* the reaction (Cp)* → cyclo[CCHCHCHCH]* + H* on Si-terminated PtSi(011) (axes b < a < c) precovered with 15.8 Si per nm², 1.58 nm² cell: harmonic transition-state theory on rev-vdW-DF2 (remark: this method missed its lab check on clean surfaces' barriers; the surface itself rearranges; the layer rearranges into a lower form than its reference; an adsorbed state may be short-lived; the search may have missed a lower arrangement of the layer) common logarithm of the rate constant of the back reaction in s⁻¹ per site, at 300 °C and unit coverages -0.1
* reaction Ir(EtCp)(cod)* → Ir(cyclo[CCH2CH2CHCHCH2CH2CH])(EtCp)* + H* on Ir(111), cod: 1,5-cyclooctadiene: harmonic transition-state theory on optB88-vdW//rev-vdW-DF2 (remark: the same calculation in rev-vdW-DF2 missed its lab check on barriers; an adsorbate's ring lies on the surface, and has nearly left its metal) common logarithm of the rate constant of the back reaction in s⁻¹ per site, at 300 °C and unit coverages -11.2
* the reaction Si2H6* → 2 SiH3* on Si-terminated NbSi2(10-12) precovered with 13.7 Si per nm², 1.53 nm² cell: harmonic transition-state theory on RPBE//rev-vdW-DF2 (remark: the layer has a lower arrangement that the search missed) common logarithm of the rate constant of the back reaction in s⁻¹ per site, at 300 °C and unit coverages -7.8, log10 of the reactive uptake coefficient per gas-surface collision at T = 300 °C -16.0
* dissociation of Ta(CH₃)₂(NH₂)Cl₂* into Ta(CH₃)₂(NH)Cl₂* and H* on N-terminated ε-TaN(101̄1): harmonic transition-state theory on optB88-vdW//rev-vdW-DF2 (remark: the same calculation in rev-vdW-DF2 missed its lab check on barriers; the barrier may be far too high, as the path may not begin at the reactant's lowest pose) common logarithm of the rate constant of the back reaction in s⁻¹ per site, at 300 °C and unit coverages -5.2
* reaction SiH3CH3* → CH3* + SiH3* on Ru/Si-terminated CsCl-type RuSi(110) precovered with 2.1 tmm per nm², 0.97 nm² cell, tmm: trimethylenemethane: harmonic transition-state theory on r2SCAN+rVV10//rev-vdW-DF2 (remark: the same calculation in rev-vdW-DF2 missed its lab check on clean surfaces' barriers; the surface itself rearranges) common logarithm of the rate constant of the back reaction in s⁻¹ per site, at 300 °C and unit coverages -2.9, log10 of the unblocked reaction probability per gas-surface encounter at 300 °C (no blocking by the layer) -8.1
* surface reaction CH₃OH_ads → CH₃_ads + OH_ads on Mo(110) with a Cl precoverage of 5.3 × 10¹⁴ atoms/cm², slab cell with a surface area of 1.12 nm²: harmonic transition-state theory on RPBE//rev-vdW-DF2 (remark: the layer rearranges into a higher form than its reference, and a lower one may exist; a structure isn't fully relaxed; a lower path, on which other bonds change too, may exist) common logarithm of the rate constant of the back reaction in s⁻¹ per site, at 300 °C and unit coverages -5.6
* the reaction OH* → H* + O* on Ru(10-15) precovered with 8.9 O per nm², 1.35 nm² cell: harmonic transition-state theory on RPBE//rev-vdW-DF2 (remark: the layer rearranges into a higher form than its reference, and a lower one may exist; the barrier may be too high, as the path starts above the reactants' lowest state; the search may have missed a lower arrangement of the layer) common logarithm of the rate constant of the back reaction in s⁻¹ per site, at 300 °C and unit coverages 8.0
* the reaction Al(N(CH3)2)2(Cp)* → Al(N(CH3)2)(Cp)* + N(CH3)2* on Al-terminated Ni2Al3(10-11): harmonic transition-state theory on r2SCAN+rVV10//rev-vdW-DF2 (remark: the same calculation in rev-vdW-DF2 missed its lab check on barriers) common logarithm of the rate constant of the back reaction in s⁻¹ per site, at 300 °C and unit coverages 2.6, log10 of the reactive uptake coefficient per gas-surface collision at T = 300 °C 0.0
* reaction RhCp(CO)2* + H* → Rh(CO)2* + CpH* on Rh(111): harmonic transition-state theory on optB88-vdW//rev-vdW-DF2 (remark: the same calculation in rev-vdW-DF2 missed its lab check on barriers; a ligand is bound by another atom than usual; the path may rise further; only an estimate, as no saddle converged) common logarithm of the rate constant of the back reaction in s⁻¹ per site, at 300 °C and unit coverages 9.7
* reaction Ti(CH3)2Cp2* + H* → Ti(CH3)Cp2* + CH4* on Si/Ti-terminated C54-TiSi2(131) (axes a < b < c): harmonic transition-state theory on rev-vdW-DF2 (remark: this method missed its lab check on barriers; an adsorbate's ring lies on the surface, and has nearly left its metal; only an estimate, as no saddle converged) common logarithm of the rate constant of the back reaction in s⁻¹ per site, at 300 °C and unit coverages -7.5
* dissociation of adsorbed SiH₂I₂ into adsorbed SiH₂I and adsorbed I on Ni-terminated δ-Ni₂Si(100), axes ordered b < a < c, at a CH₂CHCH₂ precoverage of 2.9 nm⁻², slab cell with a surface area of 1.05 nm²: harmonic transition-state theory on r2SCAN+rVV10//rev-vdW-DF2 (remark: the same calculation in rev-vdW-DF2 missed its lab check on clean surfaces' barriers; the layer rearranges into a higher form than its reference, and a lower one may exist; the barrier may be too high, as the path starts above the reactants' lowest state; the saddle has no imaginary mode on a rigid slab; the barrier may be too low, as DFT didn't follow the whole path) common logarithm of the rate constant of the back reaction in s⁻¹ per site, at 300 °C and unit coverages -0.1
* the reaction Al(CH3)3* + NiCl2* → Al(CH3)3Cl* + NiCl* on Al-terminated NiAl(100): harmonic transition-state theory on r2SCAN+rVV10//rev-vdW-DF2 (remark: the same calculation in rev-vdW-DF2 missed its lab check on barriers; a bond is so stretched that an adsorbate may be little more than its pieces; only an estimate, as no saddle converged; further bonds break past the saddle) common logarithm of the rate constant of the back reaction in s⁻¹ per site, at 300 °C and unit coverages 12.3